Simulation summary

the gas-phase ligand exchange Al(CH3)3 + AlH3 → AlH(CH3)2 + AlH2(CH3) by PW6B95-D3(BJ)//ωB97X-D3(BJ) (remark: not checked against measurements) -> 298 K reaction enthalpy -1.1 kJ mol⁻¹
the gas-phase ligand exchange TaF5 + Al(N(CH3)2)3 → Ta(N(CH3)2)F4 + Al(N(CH3)2)2F by PW6B95-D3(BJ)//ωB97X-D3(BJ) (remark: not checked against measurements) -> 298 K reaction enthalpy -57.3 kJ mol⁻¹
gas-phase reaction NbI3 → NbI2 + I by RPBE//PBE0-D3(BJ) (remark: not checked against measurements) -> ΔH_298K of reaction 271.6 kJ mol⁻¹
formation of Al(SiClF2)Cl2 from AlCl3 and SiF2 via gas-phase insertion by PW6B95-D3(BJ)//ωB97X-D3(BJ) -> 298 K reaction enthalpy -80.3 kJ mol⁻¹
gas-phase reaction Al(CH3CH(CH2)CH3)3 → Al(CH3CH(CH2)CH3)2 + CH3CH(CH2)CH3 by rev-vdW-DF2//PBE0-D3(BJ) (remark: not checked against measurements) -> ΔH_298K of reaction 308.7 kJ mol⁻¹
gas-phase reaction Zn(NiPr2)2 → Zn(NHiPr)(NiPr2) + propene by CCSD(T)//PBE0-D3(BJ) (remark: not checked against measurements) -> ΔH_298K for the reaction 79.2 kJ mol⁻¹
homogeneous gas-phase protolytic reaction between RhCl(PF3)2 and CH3OH producing Rh(CH3O)(PF3)2 and HCl by CCSD(T)//ωB97X-D3(BJ) (remark: the same calculation in ωB97M-V missed its lab check on transition metals' reaction enthalpies) -> 298 K reaction enthalpy 56.3 kJ mol⁻¹
gas-phase reaction Zn(OMe)2 + H2O → Zn(OH)(OMe) + MeOH by PBE0-D3(BJ) (remark: not checked against measurements) -> ΔH_298K for the reaction -7.0 kJ mol⁻¹, entropy of reaction at 298 K and 1 bar 20 J/(mol K)
gas-phase reaction GeCl3(NiPr2) → GeCl3(NHiPr) + propene by CCSD(T)//PBE0-D3(BJ) (remark: not checked against measurements) -> ΔH_298K for the reaction 63.7 kJ mol⁻¹
gas-phase reaction BMe2Et → BHMe2 + C2H4 by r²SCAN-D4//PBE0-D3(BJ) (remark: not checked against measurements) -> ΔH_298K for the reaction 144.7 kJ mol⁻¹
gas-phase ligand exchange between NbF5 and AlH3 to form NbHF4 and AlH2F by PW6B95-D3(BJ)//ωB97X-D3(BJ) (remark: not checked against measurements) -> 298 K reaction enthalpy -28.5 kJ mol⁻¹
gas-phase reaction TiI4 + HF → TiFI3 + HI by PBE0-D3(BJ) (remark: not checked against measurements) -> ΔH_298K for the reaction -22.1 kJ mol⁻¹, entropy of reaction at 298 K and 1 bar 23 J/(mol K)
gas-phase reaction AsH2(NEtMe) → AsH2(NHMe) + C2H4 by CCSD(T)//PBE0-D3(BJ) (remark: not checked against measurements) -> ΔH_298K for the reaction 75.7 kJ mol⁻¹
gas-phase ligand exchange between SiCl4 and Al(CH3)3 to form SiCl3CH3 and Al(CH3)2Cl by PBE0-D3(BJ)//ωB97X-D3(BJ) (remark: not checked against measurements) -> 298 K reaction enthalpy -104.9 kJ mol⁻¹
oxidative addition reaction Ni(PF3)3 + SiH2Cl2 → NiH(SiHCl2)(PF3)3 in the gas phase by PW6B95-D3(BJ)//ωB97X-D3(BJ) (remark: the same calculation in ωB97M-V missed its lab check on transition metals' reaction enthalpies; the bond is only partly broken in the product) -> 298 K reaction enthalpy -57.7 kJ mol⁻¹
gas-phase reaction GaF3 + H2S → GaF2(SH) + HF by ωB97M(2)//PBE0-D3(BJ) (remark: not checked against measurements) -> ΔH_298K for the reaction -22.1 kJ mol⁻¹
gas-phase reaction Al(CH3)2Cl → Al(CH3) + CH3Cl by r²SCAN-D4//PBE0-D3(BJ) (remark: not checked against measurements) -> ΔH_298K of reaction 370.2 kJ mol⁻¹
gas-phase reaction W(NtBu)2(OiPr)2 → W(NtBu)2H(OiPr) + Me2CO by PBE0-D3(BJ) (remark: not checked against measurements) -> ΔH_298K for the reaction 149.8 kJ mol⁻¹, entropy of reaction at 298 K and 1 bar 197 J/(mol K)
the gas-phase reaction AlH2(iBu) → AlH3 + Me2C=CH2 by ωB97M-V//PBE0-D3(BJ) (remark: not checked against measurements) -> ΔH_298K for the reaction 103.6 kJ mol⁻¹, reaction free energy at 298 K and 1 bar 61 kJ mol⁻¹, reaction free energy at 500 K and 1 bar 32 kJ mol⁻¹, reaction free energy at 700 K and 1 bar 2 kJ mol⁻¹
oxidative addition reaction RhCl(PF3) + NH3 → RhH(NH2)Cl(PF3) in the gas phase by r²SCAN-D4//ωB97X-D3(BJ) (remark: the same calculation in ωB97M-V missed its lab check on transition metals' reaction enthalpies; a species has a lower, rearranged form) -> 298 K reaction enthalpy -76.2 kJ mol⁻¹
the gas-phase reaction RuH2(PF3)4 → Ru(PF3)4 + H2 by RPBE//PBE0-D3(BJ) (remark: not checked against measurements) -> ΔH_298K of reaction 113.7 kJ mol⁻¹
gas-phase reaction WF5 → WF4 + F by ωB97M-V//PBE0-D3(BJ) -> ΔH_298K of reaction 443.8 kJ mol⁻¹
gas-phase reaction SiCl3N(C(CH3)(NCH(CH3)2))(CH(CH3)2) → SiCl3N(C(CH3)(NCHCH3))(CH(CH3)2) + CH3 by ωB97M-V//PBE0-D3(BJ) (remark: not checked against measurements) -> ΔH_298K of reaction 323.8 kJ mol⁻¹
gas-phase reaction IrCl(CO)3 → IrCl(CO)2 + CO by RPBE//PBE0-D3(BJ) (remark: not checked against measurements) -> ΔH_298K of reaction 115.1 kJ mol⁻¹
the gas-phase reaction BH2N(C(CH3)(NCH(CH3)2))(CH(CH3)2) → BH2N(C(CH3)(NCHCH3))(CH(CH3)2) + CH3 by PBE0-D3(BJ) (remark: not checked against measurements) -> ΔH_298K of reaction 306.4 kJ mol⁻¹, entropy of reaction at 298 K and 1 bar 169 J/(mol K)
gas-phase reaction SiH4 + H2O → SiH3(OH) + H2 by ωB97M-V//PBE0-D3(BJ) -> ΔH_298K for the reaction -68.2 kJ mol⁻¹, reaction free energy at 298 K and 1 bar -67 kJ mol⁻¹, reaction free energy at 500 K and 1 bar -66 kJ mol⁻¹, reaction free energy at 700 K and 1 bar -67 kJ mol⁻¹
gas-phase reaction Rh(C2H4)2(acac) → Rh(C2H4)2 + acac, acac: acetylacetonate by r²SCAN-D4//PBE0-D3(BJ) (remark: not checked against measurements) -> ΔH_298K of reaction 374.9 kJ mol⁻¹
gas-phase reaction AsH2(SH) → AsH + H2S by r²SCAN-D4//PBE0-D3(BJ) (remark: not checked against measurements) -> ΔH_298K for the reaction 166.4 kJ mol⁻¹
gas-phase reaction Al(Me-amd)(CH3)2 → Al(CH3NC(CH2)NCH3)(CH3) + CH4, Me-amd: N,N'-dimethylacetamidinate by r²SCAN+rVV10//PBE0-D3(BJ) (remark: not checked against measurements) -> ΔH_298K of reaction 138.2 kJ mol⁻¹
SiH2(CH2CH3)(N(CH3)2) + ZnH(C2H5) product channel of the gas-phase SiH3N(CH3)2 + Zn(C2H5)2 reaction by r²SCAN-D4//ωB97X-D3(BJ) (remark: not checked against measurements) -> 298 K reaction enthalpy -29.7 kJ mol⁻¹
gas-phase ligand exchange between MoOCl4 and SiH2I2 to form MoOCl3I and SiH2ClI by ωB97M-V//ωB97X-D3(BJ) (remark: not checked against measurements) -> 298 K reaction enthalpy -13.8 kJ mol⁻¹, reaction Gibbs energy ΔrG at 100 °C and 1 bar -20.9 kJ mol⁻¹, reaction Gibbs energy ΔrG at 200 °C and 1 bar -22.8 kJ mol⁻¹, reaction Gibbs energy ΔrG at 300 °C and 1 bar -24.6 kJ mol⁻¹, reaction Gibbs energy ΔrG at 400 °C and 1 bar -26.4 kJ mol⁻¹
gas-phase reaction AlFI2 → AlF + I2 by ωB97M-V//PBE0-D3(BJ) (remark: not checked against measurements) -> ΔH_298K of reaction 314.5 kJ mol⁻¹